Crystal & Symmetry & Functional & Maximum thickness-shear electromechanical coupling coefficient k² [%] & Largest thin-film piezoelectric coefficient e_31,f [C/m²] & max. energy harvesting FoM [GPa] \\
\hline
hexagonal AlCsF4 & No. 189 & DFT (r2SCAN) & 0.3 & 0.08 & 0.11 \\
BiRhS & P213 & DFT (r2SCAN) & 0.2 & 0.21 & 0.2 \\
Ca4Sb2S & I-42d & r2SCAN+rVV10 and r2SCAN & 10.6 & 1.52 & 6.4 \\
monoclinic Mg3SSe2 & No. 9 & r2SCAN+rVV10 and r2SCAN & 4.5 & 0.28 & 1.4 \\
tetragonal OS4Sr5 & No. 79 & r2SCAN+rVV10 and r2SCAN & 0.9 & 0.15 & 0.21 \\
monoclinic Ag2Al2S3Te & No. 5 & DFT (r2SCAN) & 4.4 & 0.38 & 1.9 \\
orthorhombic N2SnZn & No. 33 & DFT (r2SCAN) & 3.6 & 0.80 & 5.3 \\
monoclinic BeS2Zn & No. 8 & DFT (r2SCAN) & 0.1 & 0.06 & 0.04 \\
AgMn2InSe4 & I-42m & r2SCAN+rVV10 and HSE06 & 2.3 & 0.21 & 0.57 \\
ZnMnS2 & P3m1 & r2SCAN and HSE06 & 1.1 & 0.22 & 0.67 \\
orthorhombic BS3Sm & No. 33 & DFT (r2SCAN) & 2.6 & 0.32 & 0.94 \\
trigonal MnO6SeSr & No. 149 & r2SCAN+U and HSE06 & 0.4 & 0.25 & 0.56 \\
rhombohedral BeS & No. 160 & DFT (r2SCAN) & 0.9 & 0.23 & 0.85 \\
triclinic BaFe2O8P2 & No. 1 & r2SCAN+U and HSE06 & 2.9 & 0.43 & 2.1 \\
rhombohedral BiO3Y & No. 161 & DFT (r2SCAN) & 49.9 & 4.03 & 41.8 \\
rhombohedral CaCrO12P3Ti & No. 161 & r2SCAN+U and HSE06 & 0.1 & 0.14 & 0.23 \\
monoclinic MnO12V5 & No. 5 & r2SCAN+U and HSE06 & 1.3 & 0.15 & 0.22 \\
orthorhombic Ag2GeSeTe2 & No. 36 & r2SCAN+rVV10 and r2SCAN & 0.3 & 0.12 & 0.1 \\
Ag2CuVTe4 & P-42m & r2SCAN+rVV10 and r2SCAN & 3.0 & 0.23 & 0.56 \\
orthorhombic Cu2O3 & No. 43 & DFT (r2SCAN) & 0.6 & 0.34 & 1.0 \\
monoclinic Ge3S4Sr & No. 6 & DFT (r2SCAN) & 2.5 & 0.96 & 3.8 \\
rhombohedral Na6P4Pb3S16 & No. 160 & DFT (r2SCAN) & 2.5 & 0.32 & 0.82 \\
chalcopyrite As2GeMg & - & DFT (r2SCAN) & 0.1 & 0.06 & 0 \\
monoclinic GaIrS2Sn & No. 8 & DFT (r2SCAN) & 1.5 & 0.50 & 1.7 \\
Ni(O2)2F2 & Pca21 & r2SCAN+rVV10 and HSE06 & 0.2 & 0.05 & 0.09 \\
orthorhombic Li2O6SnTe & No. 34 & DFT (r2SCAN) & 3.4 & 0.62 & 3.2 \\
monoclinic FeLaMgO6Sn & No. 7 & r2SCAN+U and HSE06 & 1.9 & 0.75 & 3.0 \\
wurtzite-stannite Cu2GeS4Zn & No. 31 & DFT (r2SCAN) & 0.3 & 0.17 & 0.3 \\
rhombohedral CdCsN3O6 & No. 146 & DFT (r2SCAN) & 1.0 & 0.14 & 0.33 \\
monoclinic Fe2S3Se & No. 6 & DFT (r2SCAN) & 0.0 & 0.17 & 0.16 \\
Zn2InPN4 & Pmn21 & DFT (r2SCAN) & 3.9 & 0.89 & 7.8 \\
cubic Mg3Te4Zn & No. 215 & r2SCAN+rVV10 and r2SCAN & 0.7 & 0.11 & 0.2 \\